DFT results

compound	symmetry	system	functional	remark	result	observed
Cr2I2ClBr3	-	atomically thin sheet, biaxial in-plane strain ε = +1%	SCAN	-	magnetic moment per atom 0.75 μB per atom	-
BaSrBiCl	P4/mmm	-	DFT (PBEsol)	-	formation energy per atom -1.52 eV atom⁻¹	-
ScGe2SbSe5	P3m1	uniaxially strained by +1.5% along [1-100]	DFT-LDA	-	atomic volume 23.1 Å^3/atom	-
GeSi7C8	P3m1	[1-100]–[0001] shear strain: +1.5%	HSE06@PBE	-	calculated E_g^dir 4.351 eV	-
TaSbS5	I4mm	-	DFT (PBE)	-	lowest zone-centre optic mode frequency (negative when imaginary) 19.77 cm-1	-
Ni3Fe	Pmmn	(001) plane strained biaxially by +3%, remaining dimensions unchanged	PET-OMat-S (machine-learned potential)	-	total energy per atom referenced to zero strain 24.10 meV atom⁻¹; average in-plane stress (σ_xx + σ_yy)/2 (tensile > 0) 11.01 GPa	-
SrPbRu2O6	Fm-3m	-	DFT (PBE)	-	formation energy per atom -1.33 eV atom⁻¹	-
SbAl3PAs3	Pm	-	PET-OMAD-S (machine-learned potential)	without LO-TO splitting	maximum zone-center phonon frequency (no LO-TO splitting) 392 cm-1	-
PdNi6AgIn4	Pmm2	-	r2SCAN meta-GGA	-	atomic volume 16.4 Å^3/atom	-
Na6PBi	P-6m2	+0.75% (0001) biaxial strain	DFT (PBEsol)	-	lattice parameter a 5.221 Å; c-axis lattice parameter 9.189 Å; ρ 2.893 g/cm³; mean NN distance 2.952 Å; smallest first-neighbour distance of bismuth 3.014 Å; first-shell Bi bond distance (max.) 3.454 Å	-
fcc Fe	Fm-3m	-	DFT (PBEsol)	not the ground state	magnetic moment per atom 0.00 μB per atom	Fe (fcc, Fm-3m): saturation moment per atom = 2.5 μB (film, metastable fcc, epitaxial, high-spin, lattice constant 3.65 A)
InGaO3	R32	-	DFT (PBEsol)	-	lattice parameter a 5.284 Å; c-axis lattice parameter 13.92 Å; ρ 6.886 g/cm³; mean NN distance 2.031 Å; smallest first-neighbour distance of indium 2.091 Å; first-shell In bond distance (max.) 2.276 Å	-